Ba3Zn2Ge4 in C2/m by DFT-r2SCAN → field gradient Vzz (Zn) 7.39 ×10²¹ V/m², field gradient's asymmetry (Zn) 0.29, quadrupole coupling size (Zn) 21.8 MHz, highest NQR line (Zn) 6.44 MHz
Br2ILa2N in C2/m, No. 12 by r²SCAN+rVV10 → electrons per atom (filled shells, I 5p) 5.3, band centre from the valence band top (filled shells, I 5p) -1.37 eV, electrons per atom (filled shells, Br 4p) 5.3, band centre from the valence band top (filled shells, Br 4p) -2.74 eV
cobalt platinum sulfide Co5PtS8 in F-43m, No. 216 by DFT-HSE06 → calculated band gap 0.00 eV
wolframite-type MgMoO4 by DFT-r2SCAN (remark: elastically unstable) → density 4.69 g/cm³
MgFeSn4 in I4/mcm by DFT-r2SCAN → states at the Fermi level per eV per atom of its element (Fe 3d) 0.48, states at the Fermi level per eV per atom of its element (Sn 5s) 0.044, states at the Fermi level per eV per atom of its element (Sn 5p) 0.19
La2AuZn3 intermetallic in Fmmm, No. 69 by DFT-r2SCAN → resistivity times mean free path along worst axis 17.5 ×10⁻¹⁶ Ω m²
magnesium silver indium antimonide Mg2Ag7InSb2 in Cmmm, No. 65 by DFT-r2SCAN → nearest neighbours (Mg–Ag) 2.84 Å, nearest neighbours (Ag–Ag) 2.85 Å, nearest neighbours (Ag–Sb) 2.91 Å, nearest neighbours (Ag–In) 2.96 Å
Co4ZnAl5 intermetallic in P4/mmm, No. 123 by DFT-r2SCAN → unscreened plasma energy of free electrons 3.74 eV, least unscreened plasma energy over polarisations 2.11 eV, lowest plasmon 19.20 eV, sunlight absorbed by an opaque piece 43 %, daylight through a 10 nm film 23 %, width of hyperbolic range 0.00 eV
V4Mo4Cr intermetallic in I4/mmm, No. 139 by DFT-r2SCAN → magnetisation 0.002 T, spin polarisation at Fermi level 10 %
RhIn2Sn intermetallic in Cmcm, No. 63 by DFT-r2SCAN → electrons per atom (filled shells, Sn 5s) 1.5, band centre from the Fermi level (filled shells, Sn 5s) -7.09 eV, electrons per atom (filled shells, Sn 5p) 2.2, band centre from the Fermi level (filled shells, Sn 5p) -3.63 eV
gallium niobium oxide GaNbO4 in C2/m, No. 12 by DFT-r2SCAN → gap slope with pressure 8.5 meV/GPa, calculated gap slope with log volume -1.59 eV, calculated least direct gap slope with log volume -2.59 eV, hydrostatic bulk modulus 188 GPa
K6ICl5 in C2/m by r²SCAN+rVV10 → nearest neighbours (K–Cl) 3.03 Å, nearest neighbours (K–I) 3.35 Å